First-principles data

According to DFT (r2SCAN), the (100) surface of BaMgIn3 in I-4m2 (7.2 Å film) has a specific surface energy of 0.8 J m-2.

At the DFT (r2SCAN) level, the (10-11) surface of CaPt6B2 in P6/mmm (10.8 Å film) shows a specific surface energy of 1.8 J m-2.

At the DFT-PBEsol level, the (100) face of FeHf4 in I4/m (3.8 Å film) shows a specific surface energy of 2.2 J m-2.

According to HSEsol, the (10-10) face of BiAu in P6_3/mmc (15.9 Å film) (remark: doubtful: it includes the strain energy of another functional's geometry) has a specific surface energy of 0.5 J m-2.

According to DFT-PBEsol, the (001) face of Cu2V3 in I4/mmm (13.7 Å film) has a specific surface energy of 2.3 J m-2.

At the DFT (r2SCAN) level, the (10-11) face of Sn4CuNi2 in R-3m (7.1 Å film) shows a specific surface energy of 0.9 J m-2.

At the PET-OMat-S (machine-learned potential) level, the (110) face of Cu4PdMg5 in P4/mmm (8.8 Å film) shows a specific surface energy of 1.0 J m-2.

According to HISS+SOC, the (010) face of HfLa2CaO6 in P2_1/c (11.9 Å film) (remark: doubtful: it includes the strain energy of another functional's geometry) has a specific surface energy of 1.1 J m-2.

According to DFT (LDA), the (001) face of Tl2CaBr4 in C2/m (15.8 Å film) (remark: doubtful: it includes the strain energy of another functional's geometry) has a specific surface energy of 0.1 J m-2.

According to DFT-PBEsol, the (11-20) face of AgIr2Mg6 in P-3m1 (9.1 Å film) has a specific surface energy of 1.1 J m-2.

At the DFT (r2SCAN) level, the (100) face of AlGaAsSb in Pmm2 (6.3 Å film) shows a specific surface energy of 0.7 J m-2.

At the hybrid DFT (HSE06) level, the (110) face of MoNb2Hf in P4/mmm (9.1 Å film) (remark: doubtful: it includes the strain energy of another functional's geometry) shows a specific surface energy of 2.1 J m-2.